Simulation summary

* reaction SiCl₂(CO)(g) + e⁻ → SiCl(CO)(g) + Cl⁻(g): r2SCAN-D4//ωB97X-D3(BJ) (remark: not checked against measurements) thermochemical threshold energy at 0 K -0.13 eV